Simulation summary

At the optB88-vdW//rev-vdW-DF2 level, the reaction Co(Me-amd)2* → Co(Me-amd)* + Me-amd* on Si-terminated CoSi2(111) (Me-amd: N,N'-dimethylacetamidinate) (remark: the same calculation in rev-vdW-DF2 missed its lab check; no saddle, as the path falls straight to the products) shows a maximum energy along the proposed reaction path, relative to the adsorbed reactant of 0.10 eV and an apparent activation energy along the proposed path, relative to the reactant in the gas phase of -3.98 eV. According to r2SCAN+rVV10//rev-vdW-DF2, the dissociation of SiBrI2* into SiI2* and Br* on the Si-terminated TiSi(210) surface (lattice parameters b < c < a) (remark: the same calculation in rev-vdW-DF2 missed its lab check; no saddle was found on the path) has a maximum energy along the proposed reaction path, relative to the adsorbed reactant of 0.03 eV. At the optB88-vdW//rev-vdW-DF2 level, the reaction Al(CH3CH(CH2)CH3)(CH2CHCH2)* → Al(CH3CH(CH2)CH3)* + CH2CHCH2* on Al/Ni-terminated NiAl(110) (remark: the same calculation in rev-vdW-DF2 missed its lab check; no saddle was found on the path) shows a maximum energy along the proposed reaction path, relative to the adsorbed reactant of 0.44 eV. At the r2SCAN+rVV10//rev-vdW-DF2 level, the reaction Ti(N(CH3)2)(Cp)* → Ti(Cp)* + N(CH3)2* on Si-terminated C49-TiSi2(021) (axes a < c < b) (remark: the same calculation in rev-vdW-DF2 missed its lab check; no saddle was found on the path) shows a maximum energy along the proposed reaction path, relative to the adsorbed reactant of 0.10 eV. According to RPBE//rev-vdW-DF2, HCO* → CO* + H* on Ru(0001) (remark: no saddle, as the path falls straight to the products) has a maximum energy along the proposed reaction path, relative to the adsorbed reactant of 0.00 eV. According to optB88-vdW//rev-vdW-DF2, the surface reaction Al(CH3CH(CH2)CH3)Cl(ads) → Al(CH3CH(CH2)CH3)(ads) + Cl(ads) on Al3Ta(110) with Al termination (remark: the same calculation in rev-vdW-DF2 missed its lab check; no saddle was found on the path; the top lies below the separated reactants or products) has a maximum energy along the proposed reaction path, relative to the adsorbed reactant of 0.38 eV. According to r2SCAN+rVV10//rev-vdW-DF2, the reaction AlH3(N(CH3)3)* → AlH3* + N(CH3)3* on Al-terminated RuAl(100) precovered with 1.9 tmm per nm² (1.07 nm² cell, tmm: trimethylenemethane) (remark: the same calculation in rev-vdW-DF2 missed its lab check on clean surfaces' barriers; no saddle was found on the path) has a maximum energy along the proposed reaction path, relative to the adsorbed reactant of 1.08 eV, an apparent activation energy along the proposed path, relative to the reactant in the gas phase of -1.28 eV and a peak energy shift ΔE_peak vs. the clean surface (proposed path, gas-referenced energies) of 0.16 eV. According to r2SCAN+rVV10//rev-vdW-DF2, Co(CH3N(CH2)CH2CH2N(CH3)CH3)Cl2* → CoCl2* + CH3N(CH2)CH2CH2N(CH3)CH3* over the Co/Si-terminated CoSi (100) surface (remark: the same calculation in rev-vdW-DF2 missed its lab check; the energy of spin polarization is rev-vdW-DF2's; no saddle, as the path falls straight to the products; the slab's lower magnetic state isn't used) has a maximum energy along the proposed reaction path, relative to the adsorbed reactant of 0.11 eV. At the RPBE//rev-vdW-DF2 level, MoF6* → MoF5* + F* on Mo(110) precovered with 10.7 H/nm² (1.12 nm² cell) (remark: a bond is so stretched that an adsorbate may be little more than its pieces; an adsorbed state may be short-lived; a ligand has nearly left the adsorbed molecule; the barrier may be too low, as DFT didn't follow the whole path; no saddle was found on the path; the top lies below the separated reactants or products) shows a maximum energy along the proposed reaction path, relative to the adsorbed reactant of -0.01 eV. At the optB88-vdW//rev-vdW-DF2 level, the reaction O2* → 2 O* on Si-terminated NbSi2(10-12) (remark: the same calculation in rev-vdW-DF2 missed its lab check; it probably has a faster way to split; no saddle, as the path falls straight to the products; the top lies below the separated reactants or products) shows a maximum energy along the proposed reaction path, relative to the adsorbed reactant of -0.08 eV and an apparent activation energy along the proposed path, relative to the reactant in the gas phase of -2.80 eV. At the RPBE//rev-vdW-DF2 level, C-O bond scission in adsorbed CO to give C* + O* on Al/Sc-terminated Al3Sc(111) (remark: no saddle, as the path falls straight to the products) shows a maximum energy along the proposed reaction path, relative to the adsorbed reactant of 0.97 eV and an apparent activation energy along the proposed path, relative to the reactant in the gas phase of 0.18 eV. According to RPBE//rev-vdW-DF2, MoCl3* dissociation to MoCl2* + Cl* over the hexagonal MoSi2(10-11) surface with Si termination (remark: the surface itself rearranges; no saddle, as the path falls straight to the products) has a maximum energy along the proposed reaction path, relative to the adsorbed reactant of 0.01 eV. According to optB88-vdW//rev-vdW-DF2, the rearrangement of adsorbed Ta(NH)Cl3 to adsorbed Ta(HCl)NCl2 on the N-terminated (10-11) surface of ε-TaN (remark: the same calculation in rev-vdW-DF2 missed its lab check; no saddle, and the path may rise further) has a maximum energy along the proposed reaction path, relative to the adsorbed reactant of 1.87 eV. At the rev-vdW-DF2 level, the elementary step O3* → O2* + O* on O-covered Ir(111) with 5.8 preadsorbed O atoms per nm² (1.03 nm² cell) (remark: this method missed its lab check on clean surfaces' barriers; an adsorbed state may be short-lived; it may split as it lands; no saddle was found on the path) shows a maximum energy along the proposed reaction path, relative to the adsorbed reactant of 0.00 eV. According to rev-vdW-DF2, the reaction Mo(NH3)F* → Mo(NH2)(HF)* on Mo/N-terminated β-Mo2N(001) (remark: this method missed its lab check; probably too high; no saddle, and the path may rise further) has a maximum energy along the proposed reaction path, relative to the adsorbed reactant of 1.79 eV. According to r2SCAN+rVV10//rev-vdW-DF2, the reaction Co(CH3C(O)CHC(CH2)O)(acac)2* → Co(acac)2* + CH3C(O)CHC(CH2)O* on Al/Co-terminated CoAl(110) (acac: acetylacetonate) (remark: the same calculation in rev-vdW-DF2 missed its lab check; close to its periodic image, so may depend on the cell's size; the energy of spin polarization is rev-vdW-DF2's; may be too high, as its change with spin is borrowed; no saddle was found on the path; the slab's lower magnetic state isn't used) has a maximum energy along the proposed reaction path, relative to the adsorbed reactant of 0.29 eV. At the r2SCAN+rVV10//rev-vdW-DF2 level, decomposition of surface-bound cyclo[CH(SiI)CHCHCHCH] to surface cyclopentadienyl and surface SiI on Mo3Si(110) terminated by Si (remark: the same calculation in rev-vdW-DF2 missed its lab check; the barrier may be far too high, as the path may not begin at the reactant's lowest pose; no saddle was found on the path) shows a maximum energy along the proposed reaction path, relative to the adsorbed reactant of 0.64 eV. At the rev-vdW-DF2 level, the dissociation of adsorbed Rh(CH2CHCH2)3 to adsorbed Rh(CH2CHCH2)2 and CH2CHCH2 on the Rh(111) surface with NH preadsorbed at a coverage of 5.7 nm⁻² (1.57 nm² cell) (remark: this method missed its lab check on clean surfaces' barriers; no saddle, and the path may rise further) shows a maximum energy along the proposed reaction path, relative to the adsorbed reactant of 0.83 eV. According to rev-vdW-DF2, WOCl2* → WCl2* + O* on W(110) (remark: this method missed its lab check; no saddle, as the path falls straight to the products) has a maximum energy along the proposed reaction path, relative to the adsorbed reactant of 0.34 eV. According to RPBE//rev-vdW-DF2, the reaction TiBr4* → TiBr3* + Br* on Al-terminated Al3Ti(110) (remark: the program warned about an electronic state; no saddle was found on the path) has a maximum energy along the proposed reaction path, relative to the adsorbed reactant of 0.21 eV. At the r2SCAN+rVV10//rev-vdW-DF2 level, the reaction NiF* → Ni* + F* on Ni/Si-terminated NiSi(111) (remark: the same calculation in rev-vdW-DF2 missed its lab check; a bond is so stretched that an adsorbate may be little more than its pieces; no saddle was found on the path) shows a maximum energy along the proposed reaction path, relative to the adsorbed reactant of 0.00 eV. At the r2SCAN+rVV10//rev-vdW-DF2 level, dissociation of adsorbed C2H2 into 2 adsorbed CH on Pt(111) (remark: the same calculation in rev-vdW-DF2 missed its lab check; no saddle, as the path falls straight to the products) shows a maximum energy along the proposed reaction path, relative to the adsorbed reactant of 0.89 eV and an apparent activation energy along the proposed path, relative to the reactant in the gas phase of -2.18 eV. At the r2SCAN+rVV10//rev-vdW-DF2 level, the reaction Pt(cyclo[CH2CH2CHCHCH2CHCHCH])* → Pt* + cyclo[CH2CH2CHCHCH2CHCHCH]* on Si-terminated PtSi(011) (axes b < a < c) (remark: the same calculation in rev-vdW-DF2 missed its lab check; a much lower path may exist; no saddle, and the path may rise further) shows a maximum energy along the proposed reaction path, relative to the adsorbed reactant of 1.38 eV. At the r2SCAN+rVV10//rev-vdW-DF2 level, the elementary step SiCl2CH3* + * → SiClCH3* + Cl* on tetragonal WSi2(112) with Si termination (remark: the same calculation in rev-vdW-DF2 missed its lab check; no saddle, as the path falls straight to the products) shows a maximum energy along the proposed reaction path, relative to the adsorbed reactant of 0.21 eV. According to RPBE//rev-vdW-DF2, SiClI2* ⟶ SiClI* + I* at the Ni-terminated (100) facet of δ-phase Ni2Si (lattice constants b < a < c) (remark: a bond is so stretched that an adsorbate may be little more than its pieces; the path may not begin at the reactant's pose; no saddle was found on the path; the top lies below the separated reactants or products) has a maximum energy along the proposed reaction path, relative to the adsorbed reactant of -0.02 eV. According to r2SCAN+rVV10//rev-vdW-DF2, the reaction Ti(HN(CH3)2)Cp(NH)* → TiCp(NH)* + HN(CH3)2* on N/Ti-terminated TiN(100) (remark: the same calculation in rev-vdW-DF2 missed its lab check; no saddle, as the path falls straight to the products) has a maximum energy along the proposed reaction path, relative to the adsorbed reactant of 0.20 eV.